Simulation summary

According to rev-vdW-DF2, Sn2Ge2SSe3 (Pm, No. 6) (superlattice with a 2 + 2 repeat) has a Ge–neighbour distance averaged over the 3 closest atoms of 2.592 Å and a Sn–neighbour distance averaged over the 3 closest atoms of 2.758 Å. According to rev-vdW-DF2, Sn2Ge2SSeTe2 (Pm, No. 6) (superlattice with a 2 + 2 repeat) has a Ge–neighbour distance averaged over the 3 closest atoms of 2.688 Å and a Sn–neighbour distance averaged over the 3 closest atoms of 2.859 Å.